Simulation summary

Crystal, Space group, Case, Method, Result
InZnGeAs₃, #8, +1.5% (001) biaxial strain, r2SCAN, a-axis length 13.79 angstrom; cell length b 4.163 angstrom; lattice parameter c 5.765 angstrom; density ρ 5.305 g cm⁻³; mean nearest-neighbour distance 2.479 angstrom; shortest In–neighbor distance in the first coordination shell 2.631 angstrom
BiEu₂Sb₂, #71, +2% [010] uniaxial strain, PBEsol, density of electronic states g(E) within roughly 0.2 eV on either side of the Fermi level 2.064 states/eV per atom; spin polarization around the Fermi energy 84.39 %; highest spin magnetic moment among all atomic sites 6.514 Bohr magnetons; strain-induced change in total energy 2.311 meV per atom; uniaxial normal stress (compression negative) 1.281 GPa